Computed values

CrB-type MnB (biaxially strained by -1.6% in the (010) plane) was studied in DFT-PBEsol, where its electronic density of states near the Fermi level (within about 0.2 eV) equals 0.683 states/eV per atom, its mean Fermi velocity ⟨v_F⟩ equals 2.564 10⁵ m/s, its spin polarization around the Fermi energy equals 22.73 %, its max. atomic spin moment m_s equals 1.511 Bohr magnetons, its energy relative to the unstrained structure equals 7.343 meV per atom and its half-trace of the in-plane stress tensor (compression negative) equals -8.954 GPa. Within SevenNet-0 (machine-learned potential), HgMgPb2S4 (Pmm2) is found to have a wavenumber of the lowest-lying optical phonon at the Brillouin zone centre (negative if imaginary) of -92.61 cm⁻¹. Within SevenNet-l3i5 (machine-learned potential), Al3Ru2 (I4/mmm) (+0.75% axial strain in the [100] direction) is found to have an energy relative to the unstrained structure of 0.190 meV per atom and a stress along the uniaxial loading direction (positive for tension) of 0.552 GPa. Within rVV10, Sn2NbS6 (R-3) is found to have a volume of 23.1 Å³/atom. VS2 (P63/mmc) (on the lattice of NbS2) was studied in rev-vdW-DF2, where its electronic density of states near the Fermi level (within about 0.4 eV) equals 0.633 states/eV per atom, its spin polarization around the Fermi energy equals 4.89 % and its max. atomic spin moment m_s equals 0.845 Bohr magnetons. AuZrMg (P4/nmm) was studied in DFT-r2SCAN, where its formation energy per atom equals -0.48 eV per atom. Within PET-MAD-S 1.6 (machine-learned potential), GaKTe2 (I-42d) is found to have a volume of 36.2 Å³/atom. Within SG4, Y6CAs2S3 (C2/m) is found to have a formation energy per atom of -1.66 eV per atom.